With r²SCAN with a full core hole, we obtain for an O atom (of a hydroxyl; neighbours In at 2.09 Å (which has 5 O), In at 2.28 Å (6 O), In at 2.41 Å (6 O); H at 0.972 Å; 0.97 Å from the defect) at interstitial H (charge +1; as a hydroxyl; nearest metals In at 2.5 Å, In at 2.5 Å, In at 2.8 Å, In at 3.0 Å and In at 3.3 Å) in amorphous In-Ga-Zn oxide (In:Ga:Zn = 4:1:1) (1 eV broadening, energy scale calibrated to ZnO's measured peak) (remark: not checked against measurements; a learned potential made the glass) an O K-edge absorption cross section at the 1st of 3 peaks of 1.46 Mb, an oxygen K-edge photoabsorption cross section at peak 2 of 3 of 0.74 Mb and an oxygen K-edge X-ray absorption cross section at peak 3 of 3 of 0.72 Mb.

Calculations on an O vacancy with added Cl near the interface of nitrided SiO2 on the polar faces of 4H-SiC (0.9 Å past interface 1 into nitrided amorphous SiO2 on the 4H-SiC(0001) Si face) with r²SCAN (remark: one site in one model; shallow levels aren't counted) yield a favoured charge state with the Fermi energy at the 4H-SiC VBM of 1 e and a defect charge state with the Fermi level at the conduction band edge of 4H-SiC of 0.00 e.

With GGA-PBEsol, we obtain for the band of the Al-O stretch of OH2 bonded to Al (mixed with the motion of the slab's own bonds; 3 modes per cell) on AlN(0001) with OH and H2O coadsorbed in a 3:1 ratio and occupying all top-layer Al sites (slab model with a cell area of 1.0 nm²) (remark: not checked against measurements; the slab has an unscreened polarization field) an IR intensity per cell from the dynamic dipole normal to the surface of 6.7 km/mol.

With r²SCAN, we obtain for vanadium (V, which isn't a vacancy) on Ga's site in α-Ga2O3 (R-3c) a number of singly occupied orbitals in the +2 charge state of 0.0, a number of singly occupied orbitals in the +1 charge state of 1, a number of singly occupied orbitals in the 0 charge state of 2, a local magnetic moment on the V atom in charge state +1, within its PAW sphere of 0.98 Bohr magnetons and a local magnetic moment on the V atom in charge state 0, within its PAW sphere of 1.83 Bohr magnetons.

With r²SCAN, we obtain for an O atom (bonded to 1 Ga and 2 Zn; to 1 Ga and 3 Zn without the defect; 1.77 Å from the defect) at an O vacancy (charge +2; the missing O was bonded to 1 Ga and 2 Zn; nearest metals Ga at 1.8 Å, Zn at 2.1 Å, Zn at 2.5 Å, Zn at 3.2 Å and Zn at 3.6 Å) in amorphous Ga-Zn oxide (Ga:Zn = 1:5) (remark: such values missed their lab check; a learned potential made the glass) an oxygen-17 quadrupolar coupling C_Q of 5.88 MHz and an asymmetry parameter of the nuclear quadrupole interaction of 0.23.

With r²SCAN+rVV10, we obtain for one Ar atom in Hf2Si2O5N2 (amorphous) (at one cell's bottleneck, in a ring of 1 Hf, 5 Si, 4 N and 2 O atoms, centred 2.06 Å from the nearest atom of the undisturbed glass, closest contact Ar to O 2.43 Å) (remark: not checked against measurements; a learned potential made the glass; the energy may include a settling of the glass) a percolation barrier for diffusion through the glass, measured from the deepest site of 2.73 eV.

Calculations on an ordered monolayer of the carboxylic acid C11H5F17O2 (R-COOH → RCOO* + H*, R = 1H,1H,2H,2H-perfluorodecyl, H* on a surface anion) on clean wurtzite ZnO(10-10) (surface density 1.99 molecules per nm², 1 in each cell) with rev-vdW-DF2 (remark: not checked against measurements) yield a monolayer formation energy per molecule from the uncoated substrate and the vapor (negative values favorable) of -2.98 eV and a SAM formation energy per area vs the unfunctionalized surface and gas-phase precursor (favorable when negative) of -5.9 eV/nm².

Calculations on the (C_O + Hf_Zr) complex in monoclinic zirconia (charge +1, spin 1/2, on the O site with 3 Zr at a mean 2.09 Å, about C1 symmetry, nucleus: O with 3 Zr at 2.05 to 2.15 Å, 2.75 Å from the atom with the most spin) with PBEsol on HSE06 geometries (remark: the sign means little, as η is near 1) yield a ¹⁷O quadrupolar coupling constant C_Q of 0.31 MHz.

Calculations on an In dangling bond (backed by two As and one O) with added H near the interface of Al2O3 on In-terminated InAs(001) (0.5 Å into the InAs from interface 2, the lower cation-terminated (001) face of InAs against Al2O3) with HSE (remark: one site in one model; shallow levels aren't counted; a lower structure may be missing) yield an equilibrium defect charge state across the full band gap of InAs of 0.00 e.

With r²SCAN+rVV10, we obtain for a loss peak (mostly the bend of OH bonded to Ga and In; the higher in wavenumber of 2 such) in the infrared difference spectrum (after less before, reacting groups only, field normal to the surface, 20 cm-1 line width) of the step O-H* + O-WF5* → (O)2WF4* + HF (earlier: WF6 binds at O-H and loses F as HF) on a-InGaZnO4 surface at a coverage of 6.9 OH/nm² (slab model with a cell area of 1.2 nm²) (remark: not checked against measurements; one small patch, and a learned potential made the glass; the product may have lower forms) an IR intensity loss per cell (equivalent single line of the same peak height) of 4.8 km/mol.

With BEEF-vdW on rev-vdW-DF2 geometries, we obtain for an ordered monolayer of the alkyne C6H10 (R-C≡CH → RCC* + ½ H2, R = butyl) on clean Al(111) (remark: this kind of calculation missed its lab check) a molecular areal density of lowest energy per molecule (candidates 3.63, 4.15 and 4.84) of 3.63 molecules/nm².

With PBEsol ΔSCF on r²SCAN+rVV10 geometries, we obtain for a surface O atom (bonded to Si, and to Sb of the adsorbate; 0.4 Å below the adsorbate-free surface's top heavy atom) beside the adsorbed product of the step O-H* + Sb(NMe2)3 → O-Sb(NMe2)2* + HNMe2 on α-cristobalite SiO2(101) surface with 4.9 single silanol groups per nm² (adsorbed at an areal density of 0.61/nm²) (remark: its lab check passed, but had no case like this; the product may have lower forms; less sure, as electrons probably drifted into a level that the hole pulls down) an E_B(O 1s) (adsorbate-free surface E_vac = 0, calibrated to one experimental line) of 536.95 eV and a ΔBE(O 1s) vs. the substrate peak of -0.99 eV.

Calculations on the band of the wag of NH2 bonded to Hf and Si (one mode per cell) at the reacting site before the step N-Hf(NH2)(NMe2)2* + NH3 → N-Hf(NH2)2(NMe2)* + HNMe2 (earlier: Hf(NMe2)4 binds at N-H and loses NMe2 as HNMe2, then NH3 replaces the grafted group's NMe2 with NH2, releasing HNMe2) on β-Si3N4(0001) with 6.0 NH2 and 6.0 NH per nm² (1.5 nm² cell) with GGA-PBEsol (remark: not checked against measurements) yield an IR intensity per cell from the dynamic dipole normal to the surface of 23 km/mol.

Calculations on (Mg, Nb) co-doped monoclinic HfO2 (P21/c) with 3.12% Mg and 6.25% Nb on the cation sites (unstressed, disorder represented by a single Hf29Nb2MgO64 quasirandom cell) with LDA (remark: not checked against measurements) yield an average ion-clamped dielectric constant ε_∞ of 5.08.

Calculations on an O atom (bonded to 4 In; 3.76 Å from the defect) at an O vacancy (charge +2; the missing O was bonded to 1 In and 2 Zn; nearest metals Zn at 2.0 Å, Zn at 2.1 Å, In at 2.3 Å, Zn at 3.2 Å and In at 3.6 Å) in amorphous In-Zn oxide (In:Zn = 5:1) with r²SCAN (remark: such values missed their lab check; a learned potential made the glass) yield an oxygen-17 quadrupolar coupling C_Q of -2.07 MHz and an asymmetry parameter of the nuclear quadrupole interaction of 0.78.

With ωB97M-V//ωB97X-D3(BJ), we obtain for the gas-phase dissociation YCp2(SiH3) → YCp(SiH3) + Cp (remark: not checked against measurements) a BDE at 0 K of 4.82 eV.

Calculations on the reactant complex of the gas-phase ligand exchange Mo((CH3)3CN)2(N(CH3)2)2 + BH3 → MoH((CH3)3CN)2(N(CH3)2) + BH2N(CH3)2 (multiplicity = 1) with ωB97X-D3(BJ) yield a d(Mo–N) for the bond broken by the reaction of 2.16 Å, a Mayer bond index of the Mo-N bond that the reaction cleaves of 0.38, a d(B–H) for the bond broken by the reaction of 1.24 Å, a Mayer bond index of the B-H bond that the reaction cleaves of 0.82, a Mo–H separation for the bond created by the reaction of 2.29 Å and a MBO of the Mo–H bond that forms in the reaction of 0.14.

With HSE, we obtain for K_Al in ScAl7N8 (Cm) (ordered compound, not a random alloy, Wyckoff site 2a, 4 × N at d_avg = 1.91 Å) (remark: a further charge may be stable) a max. stable charge state q of 2 e.

Calculations on Os on C's site in C (Fd-3m) (charge +1, spin 1/2, about D2d symmetry, nucleus: C with 4 C at 1.52 to 1.56 Å, 2.58 Å from the atom with the most spin, mean of 4 alike) with PBEsol on HSE06 geometries (remark: not a gapped ground state in this method) yield a ¹³C Fermi contact term a of 27.0 MHz, a ¹³C anisotropic hyperfine parameter b (A∥ = a + 2b) of 3.02 MHz and a spin density integrated over the atom's Voronoi cell of 0.024 electrons.

With ωB97M-V/SMD//B3LYP-D4, we obtain for the aqueous cleavage of the Sn-O bond of Sn(CH3)(OH)2-OSn(OH)2CH3 (a cluster model of a tin-oxo resist) by HO2⁻ (keeping its O-O bond) (1 M etchant, 3 extra explicit solvent waters, competing path to the lowest found, bond from metal to incoming group forms first) (remark: this method missed its lab check; the metal has fewer neighbors than in many solids, so may react far more easily than its film; the metal may hold too few waters; ωB97M-V's barriers on metals are below measured ones; forms with a further bridge, which can be much lower, were left out) a Gibbs free energy barrier at 25 °C (largest rise from the reactants or any preceding minimum) of 41.8 kJ mol⁻¹.

Calculations on an O atom (bonded to 3 In and 1 Zn; to 2 In and 1 Zn without the defect; 2.77 Å from the defect) at an O vacancy holding one H (charge +1; as H on metal; the missing O was bonded to 2 In and 2 Zn; nearest metals In at 1.9 Å, Zn at 2.0 Å, Zn at 2.4 Å, In at 2.6 Å and Ga at 3.5 Å) in amorphous phase of In-Ga-Zn-O with 5:1:3 cation stoichiometry with r²SCAN (remark: not checked against measurements; a learned potential made the glass; without the cell's charged background, about 0.2 eV higher per unit of positive charge; with the core hole its sign may differ) yield an initial-state ΔBE(O 1s) vs. the O mean in the defect-free film of -0.07 eV and an O 1s binding energy shift in the initial-state approximation, relative to the same atom without the defect of -0.04 eV.

With r²SCAN, we obtain for a Zn atom (bonded to 4 O; 3.65 Å from the defect) at an O vacancy (charge 0; the missing O was bonded to 3 In; nearest metals In at 1.3 Å, In at 1.7 Å, In at 3.4 Å, Zn at 3.5 Å and In at 3.5 Å) in amorphous In-Zn oxide (In:Zn = 2:1) (remark: such values missed their lab check; a learned potential made the glass; the structure isn't a minimum in HSE06; it may ionize in a larger cell; includes a lasting rearrangement of the glass) a ⁶⁷Zn quadrupole coupling C_Q (eQV_zz/h) of 7.3 MHz and an asymmetry parameter of the nuclear quadrupole interaction of 0.70.

With RPBE//rev-vdW-DF2, we obtain for the reaction Ti(N(CH3)2)4(g) → Ti(s) + 4 HCN(g) + 2 H2(g) + 4 CH4(g) (remark: this method missed its lab check, putting depositions too far uphill) an electronic contribution to the reaction energy of 5.07 eV, a free energy change of the reaction at 200 °C, 1 bar of each gas of -1.98 eV, a free energy change of the reaction at 300 °C, 1 bar of each gas of -3.24 eV and a free energy change of the reaction at 400 °C, 1 bar of each gas of -4.50 eV.

With G0W0@ωB97X-D3(BJ)//ωB97X-D3(BJ), we obtain for gaseous IO2 (name: iodine dioxide) (remark: not checked against measurements) an electron binding energy of occupied level 7, numbered downward from the highest with degenerate levels taken together of 14.9 eV, an electron binding energy of occupied level 8, numbered downward from the highest with degenerate levels taken together of 14.9 eV, an electron binding energy of occupied level 9, numbered downward from the highest with degenerate levels taken together of 15.1 eV, an electron binding energy of occupied level 10, numbered downward from the highest with degenerate levels taken together of 21.2 eV, an electron binding energy of occupied level 11, numbered downward from the highest with degenerate levels taken together of 22.0 eV and an electron binding energy of occupied level 12, numbered downward from the highest with degenerate levels taken together of 29.0 eV.